r²SCAN+rVV10 predicts that NiAlSi2 (P3m1) has a spin polarization P of the electric current (P < 0 for minority spin) of 0.0 %, a r.m.s. velocity on the Fermi surface of 6.37 10⁵ m/s, a ρλ of 19.5 10⁻¹⁶ Ω m², a ρ_0λ along the optimal transport axis of 13.0 10⁻¹⁶ Ω m² and a ħω_p (largest principal component) of 5.06 eV.